crystal & space group & case & functional & remark & γ$_{surf}$ [J/m^2] \\
\hline
F6 Hg1 Pb2 & Immm, #71 & (001) facet, d$_{slab}$ = 12.2 Å & r²SCAN+rVV10 & doubtful: it includes the strain energy of another functional's geometry & 0.39 \\
RhPd5 & P4/mmm & (110) surface, 7.7 Å film & PET-MAD-S 1.6 (machine-learned potential) & - & 1.90 \\
O4 Sr1 W1 & Cmc2$_1$, #36 & (110) facet, d$_{slab}$ = 7.5 Å & PBEsol & - & 0.61 \\
Hf1 In1 Ir1 & P$\bar{6}$2m, #189 & (10$\bar{1}$0) facet, d$_{slab}$ = 15.5 Å & r2SCAN & - & 1.91 \\